Q: What does r²SCAN give for Zr2ON2 (#61)?
A: The magnetization M is 0.00 μ_B/atom.

Q: What does r2SCAN+rVV10 give for Ge3Si (P-4m2)?
A: The magnetization M is 0.00 μ_B/atom.

Task: estimate the r2SCAN+rVV10 result for Bi3In3Se8 (#166).
Answer: magnetization M 0.00 μ_B/atom

Q: What does r²SCAN give for BaYCuSe3 (#63)?
A: The magnetization M is 0.00 μ_B/atom.